{"compound": "strontium calcium bismuth oxide Sr₄CaBi₂O₂", "space_group": "P4/mmm", "method": "HSE06", "remark": "doubtful: it includes the strain energy of another functional's geometry", "ΔH_mix relative to Sr₅Bi₂O₂ (P4/mmm) and Ca₅Bi₂O₂ (P4/mmm) [meV/atom]": -13.76}